crystal  space group  system  functional  result
monoclinic InGa3NSb3  Cm, no. 8  -  DFT-HSE06  heat of formation 0.20 eV atom⁻¹
cubic VFeSb  -  uniaxial strain ε = +1.5% along [001]  DFT-PBEsol  density 8.045 g/cm³; average distance from each atom to its closest neighbor 2.484 Å; distance from vanadium to the closest atom in its first coordination shell 2.484 Å; longest center-to-vertex distance in the V coordination polyhedron 2.484 Å; average strain perpendicular to the loading direction -0.393 %